Calculated properties

[PBEsol on rescaled r2SCAN geometries] RhAl (Pm-3m, no. 221) (remark: not checked against measurements): bulk ballistic conductance per area at 300 K (along [1-21]) = 0.437 ×10¹⁵ S/m²
[r2SCAN] Pca2₁ HfO2 with 12.5% Er on cation sites, compensated by vacancies on 3.12% of O sites, zero external stress, one Hf28Er4O62 SQS supercell, one domain, index 1 for the long axis and 3 for the polar axis, pointing along P relative to fluorite (remark: not checked against measurements): elastic constant C11 = 342 GPa, elastic constant C22 = 385 GPa, elastic constant C33 = 391 GPa, elastic constant C23 = 132 GPa, elastic constant C13 = 111 GPa, elastic constant C12 = 142 GPa
[r2SCAN on r2SCAN+rVV10 geometries] a-SiN:H with 20 at.% H (Si44N62H26 model), reaction Si-N + H2S → Si-SH + H-N of one molecule with one Si-N bond, one representative 1.77 Å bond, attacked Si coordinated by 1 H and 3 N, leaving N by 3 Si at 106° and 126° to that bond (remark: barely checked against measurements; the glass is a bond-switching model; other bonds change too; probably about 0.2 eV too low, to judge by coupled cluster on molecules; the highest of 2 saddles; a higher saddle may lie on the way): transition-state energy (relative to the free gas and the empty glass) = 2.71 eV, activation barrier (from the molecule's lowest state beside the bond) = 0.97 eV
[PBEsol] silicon (001) (clean, 2x1 reconstruction), band of the Ge-H stretch of GeH bonded to Ge and two Si (one mode per cell) at the reacting site after the step PH3(g) → PH2* + H* (at the two atoms of one dimer (bare Ge and bare Ge)), slab model with a cell area of 2.4 nm² (remark: the product may have lower forms): harmonic wavenumber = 2015 cm-1
[r2SCAN] In-Ga-Zn oxide (amorphous, 2:1:3 metal atomic ratio), In atom (with a share of the trapped electrons; neighbours O at 2.16, 2.17, 2.23, 2.28 and 2.31 Å; nearest metal Ga at 2.87 Å; 2.14 Å from the defect) at an O vacancy (charge 0; the missing O was bonded to 2 In, 1 Ga and 1 Zn; nearest metals Ga at 1.7 Å, In at 2.1 Å, In at 2.4 Å, Zn at 2.7 Å and Zn at 2.9 Å) (remark: such values missed their lab check, which had only other elements; a learned potential made the glass; it may ionize in a larger cell): quadrupole coupling C_Q of ¹¹⁵In = 216 MHz, field-gradient asymmetry η = 0.19
[HSE06 on r2SCAN+rVV10 geometries] tetragonal (P42/nmc) Hf0.5Zr0.5O2 with V on 6.25% of the cation sites and N on 3.12% of the anion sites, stress-free, one quasi-random Hf15Zr15V2O62N2 cell (remark: not checked against measurements): theoretical band gap (counting any defect levels) = 4.10 eV
[HSE06] wurtzite ZnO (P63mc), Pt on Zn's site, charge +2, spin 1, about C3v symmetry, nucleus: Pt with 5 O at 2.00 to 2.03 Å, part of the defect and with the most spin (remark: the ground state is unsure): net spin on the atom (in its Voronoi cell) = 1.062 electrons, net s spin on the atom (in its PAW sphere) = -0.005 electrons, net p spin on the atom (in its PAW sphere) = 0.024 electrons, net d spin on the atom (in its PAW sphere) = 0.956 electrons
[ωB97X-D3(BJ)] gaseous IrH2Cl2⁻, singlet, anion of: dichlorodihydridoiridium: Ir-H distance (center to ligand) = 1.530 Å, Ir-Cl distance (center to ligand) = 2.330 Å, Cl-Ir-Cl angle = 167 degrees, smallest Cl-Ir-H angle = 94 degrees, largest Cl-Ir-H angle = 95 degrees, H-Ir-H angle = 88 degrees
[r2SCAN+rVV10] methylated amorphous SiO2 with 2.8 × 10¹⁴ Si-CH3/cm² and 1.4 × 10¹⁴ OH/cm² (SiOCH model), full inhibitor layer of trimethoxy(phenyl)silane (bound by SiPh(OMe)3 + H* → SiC8H11O2* + CH4O), lateral cell area 1.45 nm², 0.7 molecules per square nanometre (remark: another form might fill its gaps; one patch of a glass that a learned potential made; the slab may have a lower form; this layer may not form): fraction of the surface covered by the molecules' van der Waals spheres = 0.33, diameter of the widest opening = 7.8 Å, mean height of the molecules' top atoms above the surface = 3.8 Å
[PBEsol] wurtzite GaN co-doped with Mg (12.5% of cation sites) and Ge (12.5% of cation sites), 0 GPa, Ga36Mg6Ge6N48 quasirandom supercell, single configuration (remark: not checked against measurements): longitudinal sound speed along c at open circuit = 7.81 km/s
[transition-state theory on optB88-vdW//r2SCAN+rVV10] clean TiN (100) facet, reaction Ru(chd)(CO)3 → Ru(chd)(CO)2* + CO* (Ru(chd)(CO)3 = tricarbonyl(1,3-cyclohexadiene)ruthenium) at a full inhibitor layer of acetic acid (bound by AcOH → C2H3O2* + ½ H2; 5.6 per nm²), lateral cell area 1.78 nm², under 10 Pa of gas (remark: not checked against measurements; from a constrained structure, not a true saddle; its electronic state is in doubt; the final products' energy is unknown; with estimated vibrations): log10 of the net rate per site in s⁻¹, ignoring competing reactions (150 °C) = -39.7, log10 of the net rate per site in s⁻¹, ignoring competing reactions (250 °C) = -32.6, log10 of the net rate per site in s⁻¹, ignoring competing reactions (350 °C) = -27.8
[LAK] YPd3S4 (Pm-3n), r2SCAN structure: mean Fermi velocity = 3.53 ×10⁵ m/s
[optB88-vdW//rev-vdW-DF2] breakup of surface-bound O2 into 2 adsorbed O on CoSi2(111) terminated by Si (remark: the same calculation in rev-vdW-DF2 missed its lab check; it probably has a faster way to split; no saddle, as the path falls straight to the products; a reactant or product has no intact minimum): energy of the proposed path's top relative to the gas-phase reactant = -2.20 eV
[harmonic transition-state theory on RPBE//rev-vdW-DF2] CH3N_ads → CH2N_ads + H_ads on silicon-terminated NbSi2(10-12) (remark: the surface itself rearranges): log10 of the forward rate constant in s⁻¹ (200 °C) = 3.0, log10 of the forward rate constant in s⁻¹ (300 °C) = 4.7, log10 of the forward rate constant in s⁻¹ (400 °C) = 6.0, log10 of the backward rate constant in s⁻¹ (300 °C, per site at unit coverages) = 7.4
[PBEsol] wurtzite Al0.67Sc0.33N alloyed with Ga at 8.33% of the cation sites, (0001) film, +2% epitaxial strain, one Al28Sc16Ga4N48 SQS supercell (remark: the same calculation in r2SCAN+rVV10 missed its lab check): electromechanical coupling kt² = 36.5 %
[transition-state theory on PBE0-D3(BJ)] the gas-phase reaction VEt4 + NH3 → VEt3(NH2) + C2H6 (remark: not checked against measurements; the barrier from the reactants' complex may be much higher): log10 of the rate per molecule in s⁻¹ under 100 Pa of the co-reactant (200 °C) = -5.7, log10 of the rate per molecule in s⁻¹ under 100 Pa of the co-reactant (300 °C) = -4.3, log10 of the rate per molecule in s⁻¹ under 100 Pa of the co-reactant (400 °C) = -3.3